Calculated properties

r2SCAN+U run on Ba2 Ce1 Ni1 O5 (space group Cmc2_1, orthorhombic) finished: hole mass (along a) = 1.8 m_e, hole mass (along c) = 9.8 m_e
r²SCAN run on Ba1 O4 Rb2 Th1 (space group P2/m, monoclinic) finished: hole mass (at 13° from [10−1]) = 0.73 m_e, hole mass (at 11° from [101]) = 5.5 m_e, hole mass (along b) = 7.3 m_e
r2SCAN+U run on NiGaF6 (space group R-3) finished: hole mass (in the ab plane) = 6.5 m_e, hole mass (along c) = 3.9 m_e
r²SCAN run on N6 Ta3 Y1 (space group P2_1/m, monoclinic) finished: hole mass (along b) = 0.60 m_e, hole mass (at 17° from [101]) = 0.80 m_e, hole mass (at 15° from [10−1]) = 1.1 m_e
r2SCAN+rVV10 run on Cl4 Ga1 Zn1 (space group P-1, triclinic) finished: hole mass (at 6° from [011]) = 3.8 m_e, hole mass (at 2° from the normal to the bc plane) = 8.0 m_e, hole mass (at 23° from [01−1]) = 13 m_e
r2SCAN+rVV10 run on Br4 Cs1 Pd1 Tl1 (space group Pmmm, orthorhombic) finished: hole mass (along b) = 1.6 m_e, hole mass (along a) = 3.4 m_e, hole mass (along c) = 8.1 m_e
r2SCAN+rVV10 run on Br3 Cl1 F2 Tl6 (space group C2/m, monoclinic) finished: hole mass (at 5° from the normal to the ab plane) = 0.26 m_e, hole mass (at 5° from a) = 0.45 m_e, hole mass (along b) = 0.67 m_e
r2SCAN+rVV10 run on Cl5 Cs1 Li1 Y1 (space group C2/c, monoclinic) finished: hole mass (normal to the bc plane) = 6.0 m_e, hole mass (along b) = 12 m_e, hole mass (along c) = 44 m_e